First-principles data

Within optB88-vdW//r2SCAN+rVV10, the reaction O-H* + Ru(PhEt)(Et-chd) → O-Ru(PhEt)(Et-chd·H)* (Ru(PhEt)(Et-chd) = (1-ethyl-1,4-cyclohexadiene)(ethylbenzene)ruthenium) at a full inhibitor layer of butylphosphonic acid (bound by BuPO3H2 + OH* → PC4H10O3* + H2O; 3.4 per nm²), less one molecule per cell, on a-SiO₂ (4.1 OH/nm²) (1.45 nm² cell) (remark: not checked against measurements; a spectator ligand has slipped on or left its metal; one patch of a glass that a learned potential made; the slab has a lower form) is found to have a reaction energy with the products still adsorbed, referenced to the separated reactants of 0.26 eV. Within r2SCAN with HSE06 band edges, a tin atom occupying a zinc lattice site (SnZn) in IGZO in R3m, rhombohedral (with the pure elements as reservoirs) (remark: not checked against measurements) is found to have a midgap formation energy of -1.35 eV and a defect charge state q (EF at midgap) of 2 e.